Simulation summary

* SnSiC (P-3m1), +3% uniaxial deformation along [1-100], cell otherwise fixed: r2SCAN meta-GGA mean distance to the nearest neighbour 2.045 Å, shortest distance from C to its first shell of neighbours 1.558 Å, longest distance from C to its first shell of neighbours 1.558 Å
* Mg2Cd4ZnS7 (R3m), on the lattice of Mg2Cd4ZnSe7: r2SCAN meta-GGA mean distance to the nearest neighbour 2.570 Å, mean distance from the S site to its 4 nearest neighbours 2.605 Å
* YN (P6_3/mmc), +4.5% shear, axes [1-100] and [11-20]: r2SCAN meta-GGA mean distance to the nearest neighbour 2.311 Å, shortest distance from N to its first shell of neighbours 2.311 Å, longest distance from N to its first shell of neighbours 2.452 Å
* CdSO4 (Cmcm), at the lattice parameters of CaSO4: r2SCAN meta-GGA mean distance to the nearest neighbour 1.627 Å, mean distance from the Cd site to its 8 nearest neighbours 2.455 Å
* HfTi2V6Mn3 (Immm), -3.6% biaxial strain in (001), no Poisson relaxation: r2SCAN meta-GGA mean distance to the nearest neighbour 2.452 Å, shortest distance from Ti to its first shell of neighbours 2.493 Å, longest distance from Ti to its first shell of neighbours 2.997 Å
* Fe2SnGe (Fm-3m), on the lattice of Fe2AlGe: DFT (PBEsol) mean distance to the nearest neighbour 2.450 Å, mean distance from the Sn site to its 8 nearest neighbours 2.450 Å
* Si4S7O (P1), at the lattice parameters of Ge4S7O: DFT (PBEsol) mean distance to the nearest neighbour 2.007 Å
* Zr2RuN3 (P-3m1), at the lattice parameters of Zr2NbN3: r2SCAN meta-GGA mean distance to the nearest neighbour 2.238 Å, mean distance from the Ru site to its 6 nearest neighbours 2.185 Å
* Zn3HgS3Te (Pmm2), at the lattice parameters of Cd3HgS3Te: r2SCAN meta-GGA mean distance to the nearest neighbour 2.576 Å, mean distance from the Zn site to its 4 nearest neighbours 2.562 Å
* Li2NbSbO6 (R-3), at the lattice parameters of Li2NbBiO6: HSE06 hybrid DFT mean distance to the nearest neighbour 2.005 Å, mean distance from the Sb site to its 6 nearest neighbours 2.002 Å
* Cu2CdSiSe2Te2 (Fmm2), at the lattice parameters of Cu2ZnSiSe2Te2: r2SCAN meta-GGA mean distance to the nearest neighbour 2.414 Å, mean distance from the Cd site to its 4 nearest neighbours 2.699 Å
* Na3As-type Li3P: DFT (PBEsol) (remark: doubtful) mean distance to the nearest neighbour 2.458 Å
* Ti2Sn3S7Se3 (P3m1), -0.75% uniaxial strain along [11-20]: rVV10 (remark: doubtful: the cells may differ in a second way, such as a distortion that only some of them made, so their differences needn't come from the stated change) mean distance to the nearest neighbour 2.564 Å, shortest distance from S to its first shell of neighbours 2.432 Å
* Ti3InN (Pm-3m), +4.5% uniaxial deformation along [001], cell otherwise fixed: r2SCAN meta-GGA mean distance to the nearest neighbour 2.282 Å, shortest distance from In to its first shell of neighbours 2.956 Å, longest distance from In to its first shell of neighbours 3.024 Å
* TiVI6 (P-31m), at the lattice parameters of ZrVI6: r2SCAN+D3(BJ) mean distance to the nearest neighbour 2.774 Å, mean distance from the Ti site to its 6 nearest neighbours 2.770 Å
* Ta2O5 (Cmmm), +3% shear, axes [001] and [100]: r2SCAN meta-GGA mean distance to the nearest neighbour 1.933 Å, shortest distance from O to its first shell of neighbours 1.899 Å, longest distance from O to its first shell of neighbours 2.204 Å
* ZrPd2Cu (I4/mmm), at the lattice parameters of ZrPd2Au: r2SCAN meta-GGA mean distance to the nearest neighbour 2.869 Å, mean distance from the Cu site to its 12 nearest neighbours 2.870 Å
* CaLaIr (I4mm), on the lattice of CaLaNi: r2SCAN meta-GGA mean distance to the nearest neighbour 2.969 Å, mean distance from the Ir site to its 8 nearest neighbours 2.990 Å
* Sn2Ge2S3Se (Cm), +2% biaxial strain in the (001) plane, other dimensions held: DFT (PBEsol) mean distance to the nearest neighbour 2.624 Å, shortest distance from Ge to its first shell of neighbours 2.469 Å
* TaPd2Al (P4/mmm), +2% biaxial strain in (001), no Poisson relaxation: r2SCAN meta-GGA mean distance to the nearest neighbour 2.695 Å, shortest distance from Al to its first shell of neighbours 2.630 Å, longest distance from Al to its first shell of neighbours 2.944 Å
* Y2Se3 (C2/c), on the lattice of Sc2Se3: r2SCAN meta-GGA mean distance to the nearest neighbour 2.715 Å, mean distance from the Y site to its 6 nearest neighbours 2.740 Å
* zinc-blende AlSb, +1.5% biaxial strain in (110), no Poisson relaxation: r2SCAN meta-GGA mean distance to the nearest neighbour 2.696 Å, shortest distance from Sb to its first shell of neighbours 2.696 Å, longest distance from Sb to its first shell of neighbours 2.708 Å
* tetragonal GeS2 (I-42d), at the lattice parameters of SiS2: r2SCAN meta-GGA mean distance to the nearest neighbour 2.212 Å, mean distance from the Ge site to its 4 nearest neighbours 2.212 Å
* BaCdIn3 (I-4m2), +2% uniaxial deformation along [100], cell otherwise fixed: r2SCAN meta-GGA mean distance to the nearest neighbour 3.085 Å, shortest distance from Ba to its first shell of neighbours 3.766 Å, longest distance from Ba to its first shell of neighbours 3.983 Å
* ordered MgS0.5Te0.5 (P3m1), +2.25% biaxial strain in (0001), no Poisson relaxation: r2SCAN meta-GGA mean distance to the nearest neighbour 2.568 Å, shortest distance from Mg to its first shell of neighbours 2.459 Å, longest distance from Mg to its first shell of neighbours 2.835 Å
* cubic CdTe, +1% uniaxial deformation along [111], cell otherwise fixed: r2SCAN meta-GGA mean distance to the nearest neighbour 2.848 Å, shortest distance from Cd to its first shell of neighbours 2.848 Å, longest distance from Cd to its first shell of neighbours 2.854 Å
* In2AlGaS4 (Cm), +1% biaxial strain in (010), no Poisson relaxation: r2SCAN meta-GGA mean distance to the nearest neighbour 2.405 Å, shortest distance from S to its first shell of neighbours 2.232 Å, longest distance from S to its first shell of neighbours 2.315 Å
* ZrNb2WP4 (Pmm2), at the lattice parameters of TaNb2WP4: r2SCAN meta-GGA mean distance to the nearest neighbour 2.498 Å, mean distance from the Zr site to its 6 nearest neighbours 2.578 Å
* GaAlNAs (Cc), at the lattice parameters of GaAlNP: r2SCAN meta-GGA mean distance to the nearest neighbour 2.033 Å, mean distance from the As site to its 4 nearest neighbours 2.376 Å
* Mg5PdAl (P4/mmm), at the lattice parameters of Mg5PdIn: r2SCAN meta-GGA mean distance to the nearest neighbour 2.827 Å, mean distance from the Al site to its 12 nearest neighbours 3.122 Å
* NiCu2Al (F-43m), at the lattice parameters of PtCu2Al: r2SCAN meta-GGA mean distance to the nearest neighbour 2.571 Å, mean distance from the Ni site to its 8 nearest neighbours 2.571 Å
* CsBe4P3 (P4/mmm), +2% uniaxial deformation along [100], cell otherwise fixed: r2SCAN meta-GGA mean distance to the nearest neighbour 2.371 Å, shortest distance from Be to its first shell of neighbours 2.160 Å, longest distance from Be to its first shell of neighbours 2.809 Å